Computed values

Q: What does PBEsol give for Si: silicon with 2 N and 1 H added, in charge state +1, structure 43b857?
A: The net change in energy since the start is -0.15 eV.

Q: What does r2SCAN give for Fe₄P₁₂Pr in Im-3, no. 204?
A: The density is 5.16 g/cm³, the energy relative to the most stable decomposition products is 14 meV per atom and the electronic DOS g(EF) is 0.38 per eV per atom.

Task: estimate the r²SCAN result for MoS2, doped with 10^19.78 cm⁻³ Nb, grown at 400 °C with anion share 0.3 (remark: in holes, at the solubility limit).
Answer: log₁₀ of the upper limit on doping in cm⁻³ 19.37

Task: estimate the r²SCAN result for (P, O)-codoped MoS₂ (10^19.2 and 10^16.6 cm⁻³, respectively) grown at 1100 °C with anion share 0.55 under a hydrogen partial pressure of 10^−4 bar and post-annealed at 600 °C (remark: hydrogen from H2 or its compound with the anion, whichever gives it the lower chemical potential).
Answer: log10 of the hole concentration in cm⁻³ 18.57, acceptor level measured from the valence-band edge 0.109 eV and supersaturation in energy terms -0.0790 eV